Simulation summary

AlN(10-10), with one F on each top Al and one H on each top N, recoil ejection of F from the surface, kick along the outward normal to the F atom, which has 1 F-Al bond to the surface and is outermost, 0.93 nm² cell at 0 K, one trajectory after a recoil of 7.99 eV
functional: r²SCAN molecular dynamics
greatest force pulling the F back: 4.12 eV/Å
rise of the F at the greatest force: 0.62 Å
angle of its flight from the normal (as the F comes clear): 12 degrees
kinetic energy of its lateral motion (as the F comes clear): 0.04 eV
kinetic energy of the slab (as the F comes clear): 0.22 eV
largest displacement in the slab (as the F comes clear): 0.32 Å